Computed values

compound	case	method	remark	core-level Al 2p3/2 binding-energy shift (relative to the substrate's own line) [eV]	initial-state part of the Al 2p3/2 shift (relative to the substrate's own line) [eV]	final-state (screening) part of the Al 2p3/2 shift (relative to the substrate's own line) [eV]
amorphous Al2O3 surface with F at an areal density of 7.2 atoms/nm²	surface Al atom (bonded to 4 O and F; 6.3 Å below the adsorbate-free surface's top heavy atom) beside reacted AlMe3 (split into C2H6Al (on F) and CH3 (on Al)), surface coverage 0.90 nm⁻²	r²SCAN ΔSCF on r²SCAN+rVV10 geometries	its lab check passed, but had no case like this; one small patch, and a learned potential made the glass; the surface is metastable, as it has a lower form; other products may be lower	-0.43	-0.40	-0.03